clean NiSi(010) (Pnma setting, b the shortest axis), (dimethylamino)trimethylsilane adsorbed, A = 1.13 nm² per cell by rev-vdW-DF2//r²SCAN+rVV10 (remark: not checked against measurements; the slab has a lower form) => adsorption energy for molecular (undissociated) adsorption, negative if favourable -1.28 eV
amorphous Si3N4, surface groups: 4.3 NH2/nm² + 4.3 NH/nm², BCl3 adsorbed, A = 1.16 nm² per cell by optB88-vdW//r²SCAN+rVV10 (remark: not checked against measurements; includes a surface proton's move; one patch of a glass that a learned potential made; the slab has a lower form) => adsorption energy for molecular (undissociated) adsorption, negative if favourable -1.83 eV
disordered RuO2 layer on Ru(0001), with 3.8 OH per nm² (a model of ruthenium's native oxide), tricarbonyl(trimethylenemethane)ruthenium adsorbed on a full inhibitor layer of butanethiol (bound by BuSH + OH* → C4H9S* + H2O; 3.8 per nm²), 1.57 nm² cell by optB88-vdW//r²SCAN+rVV10 (remark: not checked against measurements; its electronic state is in doubt; one patch of a glass that a learned potential made) => adsorption energy for molecular (undissociated) adsorption, negative if favourable -0.79 eV
Mo (110), bare, bis(ethylbenzene)molybdenum adsorbed on a full inhibitor layer of 3-hexyne (bound by hexyne → C6H9* + ½ H2; 3.3 per nm²), less one molecule per cell,, A = 1.54 nm² per cell by optB88-vdW//r²SCAN+rVV10 (remark: not checked against measurements; a structure isn't fully relaxed) => adsorption energy for molecular (undissociated) adsorption, negative if favourable -1.05 eV
amorphous SiO2 with 4.1 OH per 100 Å² of surface, bis(cyclopentadienyl)ruthenium adsorbed on a full inhibitor layer of acetic acid (bound by AcOH + OH* → C2H3O2* + H2O; 3.4 per nm²), A = 1.45 nm² per cell by r²SCAN+rVV10 (remark: not checked against measurements; one patch of a glass that a learned potential made; the slab has a lower form) => adsorption energy for molecular (undissociated) adsorption, negative if favourable -0.68 eV
amorphous Ta2O5 with 4.7 OH per 100 Å² of surface, tricarbonyl(trimethylenemethane)ruthenium adsorbed on a full inhibitor layer of acetylacetone (enol) (bound by Hacac + OH* → C5H7O2* + H2O; 3.1 per nm²), less one molecule per cell,, A = 1.27 nm² per cell by ωB97M-V//r²SCAN+rVV10 (remark: not checked against measurements; one patch of a glass that a learned potential made; the slab has a lower form) => adsorption energy for molecular (undissociated) adsorption, negative if favourable -0.88 eV
W (110), bare, (cyclopentadienyl)tris(dimethylamido)hafnium adsorbed on a full inhibitor layer of iodoethane (bound by EtI → C2H4* + I* + ½ H2; 2.7 per nm²), less one molecule per cell,, A = 1.48 nm² per cell by optB88-vdW//r²SCAN+rVV10 (remark: not checked against measurements; the inhibitors move aside, over an unknown barrier; the reference layer relaxed to a lower form) => adsorption energy for molecular (undissociated) adsorption, negative if favourable -1.20 eV
amorphous HfO2 with 6.7 OH per 100 Å² of surface, tetrakis(tert-butoxo)hafnium adsorbed on a full inhibitor layer of aniline (bound by aniline + OH* → C6H6N* + H2O; 4.2 per nm²), less one molecule per cell,, A = 1.19 nm² per cell by HSE06-D3(BJ)//r²SCAN+rVV10 (remark: not checked against measurements; crowded by its periodic images; one patch of a glass that a learned potential made) => adsorption energy for molecular (undissociated) adsorption, negative if favourable -1.20 eV
amorphous Al2O3 with 7.2 OH per 100 Å² of surface, bis(tert-butylimido)bis(dimethylamido)molybdenum adsorbed, A = 2.22 nm² per cell by HSE06-D3(BJ)//r²SCAN+rVV10 (remark: not checked against measurements; includes a surface proton's move; one patch of a glass that a learned potential made; the slab has a lower form) => adsorption energy for molecular (undissociated) adsorption, negative if favourable -1.75 eV
hydroxylated m-ZrO2(-111), bridging OH coverage 4.5 nm⁻², HfCl4 adsorbed on a full inhibitor layer of butylphosphonic acid (bound by BuPO3H2 + OH* → PC4H10O3* + H2O; 4.5 per nm²), A = 1.33 nm² per cell by r²SCAN+rVV10 (remark: not checked against measurements; includes a rearrangement of the surface; the reference layer relaxed to a lower form) => adsorption energy for molecular (undissociated) adsorption, negative if favourable -1.32 eV
Ru (0001), bare, tetrakis(tert-butoxo)hafnium adsorbed on a full inhibitor layer of (dimethylamino)trimethylsilane (bound by SiMe3(NMe2) → SiC5H14N* + ½ H2; 1.9 per nm²), A = 1.57 nm² per cell by optB88-vdW//r²SCAN+rVV10 (remark: not checked against measurements) => adsorption energy for molecular (undissociated) adsorption, negative if favourable -0.79 eV
bare TiN(100), tricarbonyl(1,3-cyclohexadiene)ruthenium adsorbed on a full inhibitor layer of acetic acid (bound by AcOH → C2H3O2* + ½ H2; 5.6 per nm²), 1.78 nm² cell by r²SCAN+rVV10 (remark: not checked against measurements; its electronic state is in doubt) => adsorption energy for molecular (undissociated) adsorption, negative if favourable -0.43 eV
amorphous InGaZnO4 with 6.9 OH per 100 Å² of surface, (dimethylamino)trimethylsilane adsorbed, A = 1.16 nm² per cell by HSE06-D3(BJ)//r²SCAN+rVV10 (remark: not checked against measurements; one patch of a glass that a learned potential made; the slab has a lower form) => adsorption energy for molecular (undissociated) adsorption, negative if favourable -1.07 eV
bare Cu(111), pentakis(dimethylamido)tantalum adsorbed on a full inhibitor layer of acetic acid (bound by AcOH → C2H3O2* + ½ H2; 6.7 per nm²), 1.48 nm² cell by r²SCAN+rVV10 (remark: not checked against measurements) => adsorption energy for molecular (undissociated) adsorption, negative if favourable -0.60 eV
amorphous TiO2 with 4.1 OH per 100 Å² of surface, tricarbonyl(trimethylenemethane)ruthenium adsorbed on a full inhibitor layer of aniline (bound by aniline + OH* → C6H6N* + H2O; 2.7 per nm²), less one molecule per cell,, A = 1.46 nm² per cell by HSE06-D3(BJ)//r²SCAN+rVV10 (remark: not checked against measurements; one patch of a glass that a learned potential made) => adsorption energy for molecular (undissociated) adsorption, negative if favourable -0.85 eV